DFT results

1. S1 Se1 Tl1 Y1 in #186, (11$\bar{2}$0) surface plane, slab thickness = 10.1 Å: DFT-r2SCAN computed direct band gap 2.062 eV